Computed values

Compound  Space group  Case  Method  Remark  Total spin magnetic moment of the cell [μ_B]  Largest on-site spin moment [μ_B]
hexagonal zinc telluride  P63mc  Hf replacing Zn, sublattice concentration 1/18  r²SCAN  -  2  1.016
AsSeCl  -  neutral As on the Se site in a sheet, supercell of 36 atoms  GGA-PBEsol  doubtful: the moment doesn't fit the electron count, so bands are partly filled on this k-mesh  0.511  0.034
NiC2N2S2  C2/m  Fe substituting for Ni, 1 in 4  rVV10  -  6  1.310
NaSrCuF6  P312  neutral Na interstitial, 27-atom cell  r2SCAN+D4  -  5  1.218
VCdI4  -  neutral vanadium vacancy in a sheet, supercell of 36 atoms  r2SCAN+D3(BJ)-ATM  -  13  2.743
yttrium orthoaluminate perovskite  -  Pd replacing Al, 12.5% Pd substitution  MVS  -  1.003  0.694
Fr2AgInCl6  Fm-3m  Pb replacing In, sublattice concentration 1/4  GGA-PBEsol  doubtful  0.210  0.023
ordered Hf0.75Zr0.25S1.75Se0.25  P3m1  P replacing S (site 1 of 7), sublattice concentration 1/28  r2SCAN+D3(BJ)  doubtful: the moment doesn't fit the electron count, so bands are partly filled on this k-mesh  0.750  0.239